| Crystal | Symmetry | Case | Method | Remark | Result |
|---|---|---|---|---|---|
| surface reaction cyclo[C(C(CH₂)(CH₃))CHCHC(CH₂)CHCH](a) → cyclo[C(C(CH)(CH₃))CHCHC(CH₂)CHCH](a) + H(a) on the Ru(0001) facet | - | - | RPBE//rev-vdW-DF2 | - | energy barrier for the surface reaction from the adsorbed initial state 0.48 eV |
| Heusler MgNi₂In | Fm3̄m | averaged over orientations, single crystal with fully diffuse surfaces | PBEsol + a Boltzmann size-effect model | not checked against measurements; its bulk resistivity comes from a calculation that missed its lab check | thin-film resistivity at 295 K and 5 nm thickness 13.7 μΩ·cm; thin-film resistivity at 295 K and 10 nm thickness 10.2 μΩ·cm; thin-film resistivity at 295 K and 20 nm thickness 8.18 μΩ·cm; thin-film resistivity at 295 K and 50 nm thickness 6.91 μΩ·cm |
| B2 ScPt | Pm3̄m | r2SCAN structure | LAK | the lattice has imaginary phonons at 295 K in one or more functionals | vF (Fermi-surface average) 8.86 ×10⁵ m/s |
| 3C-SiC (space group F-43m) doped with 1.8×10²¹ cm⁻³ Al occupying 3.7% of the Si sites | - | periodic array of neutral dopants, at the undoped r2SCAN lattice, no spin-orbit coupling | LAK on r2SCAN geometries | not checked against measurements | calculated band gap Eg of the undoped host 2.132 eV |
| bare Mo(110) | - | reaction Mo(cht)(CO)3 → Mo(cht)(CO)2* + CO* (Mo(cht)(CO)3 = tricarbonyl(cycloheptatriene)molybdenum), 1.12 nm² cell, gas at 10 Pa | transition-state theory on rev-vdW-DF2//r2SCAN+rVV10 | this method missed its lab check on sticking probabilities; a higher saddle may lie on the way; the adsorbed molecule has a nearly broken bond | Arrhenius activation energy for reaction from the adsorbed state (250 °C) 0.49 eV; base-10 logarithm of the unimolecular rate constant from the adsorbed state in s⁻¹ at 250 °C 7.7; log10 of the forward rate per site in s⁻¹ at 250 °C, ignoring the reverse reaction 4.1 |
| α-cristobalite SiO2(101) with 4.9 single silanols per nm² | - | C atom (in a molecule with no bond to the surface; bonded to 2 H and 2 C) of intact adsorbed EtCOOH, coverage 0.61 per nm² | HSE06 ΔSCF on r2SCAN+rVV10 geometries | not checked against measurements | core-level C 1s binding-energy shift (relative to C bonded to 2 H and 2 C in gaseous EtCOOH) -0.30 eV |
| wz-GaN:Mg,Nb with 33.3% Mg and 16.7% Nb as percentages of all cation sites | - | stress-free, one quasi-random Ga24Mg16Nb8N48 cell, lowest unconstrained path found for polarization reversal in 48 formula units | r2SCAN+rVV10 | not checked against measurements | energy barrier for polarization reversal 58.0 meV per formula unit |
| substitutional Sn at the Si site 2.6 Å below the Si-terminated (011) surface of MnP-type RhSi | - | axes b < a < c | rev-vdW-DF2 | this method missed its lab check on pure metals | E_f(Sn_Si) with μ_Sn from solid α-Sn and μ_Si from solid Si 1.27 eV; segregation energy ΔE_seg referenced to a like site 4.2 Å beneath the surface (negative values favour this site) -0.26 eV |
| amorphous InGaZnO₄ generated with a cooling rate of 3 K/ps | - | H atom (of a hydroxyl; nearest O at 1.004 and 1.67 Å; its O has Ga at 1.84 Å (which has 4 O), In at 2.12 Å (5 O)) at interstitial H (charge +1; as a hydroxyl; nearest metals Ga at 2.4 Å, In at 2.6 Å, Zn at 2.7 Å, Zn at 2.7 Å and Ga at 2.9 Å) | LAK on r2SCAN geometries | such values missed their lab check, which had only other elements; a learned potential made the glass | nuclear quadrupole coupling constant C_Q of ²H 0.183 MHz; quadrupole asymmetry parameter η 0.11 |
| OH-terminated amorphous HfO₂ (6.7 OH nm⁻²) | - | reaction C5HF6O2* + H* → Hhfac at a full inhibitor layer of hexafluoroacetylacetone (enol) (bound by Hhfac + OH* → C5HO2F6* + H2O; 2.5 per nm²), 1.19 nm² cell | optB88-vdW//r2SCAN+rVV10 | r2SCAN+rVV10 missed its lab check on layers' densities and losses; one patch of a glass that a learned potential made | activation barrier 1.61 eV; reaction energy to the adsorbed products 1.59 eV; reaction energy with products at infinite separation 2.41 eV; by-product desorption energy 0.82 eV |
| V/N co-substituted rutile TiO₂ (2 Ti-site V and 2 O-site N per 8 f.u.) | - | lowest arrangement found, stress-free, space group P1, the ideal rutile cell's axes a ≤ b | DFT-PBEsol | the same calculation in r2SCAN+rVV10 missed its lab check; the cell is polar, so this may be a frozen ferroelectric's response; undoped rutile TiO2 comes out much too soft | frequency of the soft mode polarized along a 197 1/cm; soft TO mode frequency for E ∥ b 77 1/cm; soft-mode frequency ωs in the c direction 77 1/cm; proportion of the ionic dielectric response along a arising from the soft phonon 0.40; soft-mode fraction of the ionic dielectric tensor component ε_ion,bb 0.11; Δε_soft/ε_ion along c 0.11 |
| gas-phase reaction AlMe2(vinyl) → AlHMe2 + C2H2 | - | - | r2SCAN-D4//PBE0-D3(BJ) | not checked against measurements | enthalpy change of the reaction at 298 K 196.0 kJ/mol |